Task: estimate the DFT (r2SCAN) result for VCrFe (P4/nmm).
Answer: volume scaling exponent of the magnetic moment 1.77 and bulk modulus (K) 133 GPa